According to HISS, a H–F defect pair (H_i–F_O) in baddeleyite-type hafnium dioxide (O site, CN = 4 (Hf), d_avg = 2.20 Å, M = 1 μB (q = -1), 0 μB (q = -2), metastable at q = -1) (remark: it has rearranged away from the named sites; one charge is never the lowest (negative U); such barriers missed their lab check, and real ones can be far lower) has an electron capture barrier Eb (classical, CCD, initial charge state q = -1) of 0.04 eV and a nonradiative electron capture barrier in the Marcus approximation, charge state -1 before capture of 0.04 eV.

At the r2SCAN ΔSCF level, a Ti atom (bonded to 2 O at 1.95 to 2.23 Å and 4 N at 1.97 to 2.19 Å; 3.1 Å from the defect's centre; in the electrode's outer plane) at Al on N's site (2.0 Å into the monoclinic ZrO2(010) from the electrode's outer plane) in a stack of MIM structure with a monoclinic ZrO2(010) dielectric, TiN(001) electrodes and 5.5 × 10¹⁴ cm⁻² of excess O (remark: atoms' shifts narrowly missed their lab check; one small model of the interface; includes a wider rearrangement of the stack; atoms move off their sites) shows a Ti 2p3/2 BE (vs. EF, calibrated to one measured line) of 455.45 eV and a Ti 2p core-level shift (CLS) referenced to the mean binding energy within the electrode in the absence of the defect of 0.40 eV.

According to harmonic transition-state theory on r2SCAN+rVV10//rev-vdW-DF2, SiH2CH3* decomposition to CH3* + SiH2* on an Ni-terminated δ-Ni2Si(100) slab with axes labelled so that b < a < c (remark: the same calculation in rev-vdW-DF2 missed its lab check on barriers) has a lg(k_fwd/s⁻¹) at 200 °C of 0.9, a lg(k_fwd/s⁻¹) at 300 °C of 2.9, a lg(k_fwd/s⁻¹) at 400 °C of 4.4 and a log10 of the reverse rate coefficient in s⁻¹ per surface site at 300 °C, for unit coverages of the reacting species of 10.3.

According to r2SCAN+rVV10, one H2O molecule in amorphous phase of AlN (most favorable site in one cell, center to nearest glass atom 1.77 Å before insertion, shortest contact after insertion 1.47 Å for H–N, no thermal motion) (remark: a learned potential made the glass; bonds of the glass change; for the intact gas, which may also react with the glass) has a QTAIM charge of the molecule of -0.27 e, a longest intramolecular bond length of 1.052 angstrom, a largest shift in position of a host atom of 0.79 angstrom and a ΔE_strain of the amorphous host of 1.77 eV.